According to one-shot HSE06 on r2SCAN+rVV10 orbitals and geometries, a slab model of the tetragonal HfO2 (101) surface (P42/nmc, free-standing, 6 cation layers) (indexed on a 3.6 × 3.6 × 5.2 Å cell, bare, doped with 2 N for O and 1 O vacancy per 45 Å² cell, dopants in the middle layers) (remark: not checked against measurements; the doped film is only metastable; the k-mesh can miss a band edge) has an IP (surface with the higher vacuum level) of 7.49 eV, an ionisation energy I measured to the lower of the slab's two vacuum levels of 7.15 eV, a depth of the conduction band minimum below the higher of the two surface vacuum levels of 2.42 eV, an electron affinity χ at the face with the lower vacuum level of 2.08 eV and a theoretical band-gap energy (counting any surface states) of 5.07 eV.

According to one-shot HSE06 on r2SCAN+rVV10 orbitals and geometries, a free-standing (101) slab of polar orthorhombic (Pca21) ZrO2 with 8 cation layers (P along c, adsorption of 2 OH⁻ on the P+ surface and 2 H⁺ on the P− surface per 37 Å²) (remark: not checked against measurements; it may have no barrier to the lower form; sensitive to the arrangement of H; only metastable; the k-mesh can miss a band edge) has an IP of the P+ surface of 6.40 eV, an IP (P⁻ surface) of 6.15 eV, a depth of the conduction band minimum below the vacuum level of the positive polar face of 1.40 eV, an electron affinity of the negative polar surface of 1.16 eV and a theoretical band-gap energy (counting any surface states) of 4.99 eV.